HfMo3NbTa (Cmm2)
functional: HSE03
calculated band gap: 0.0 eV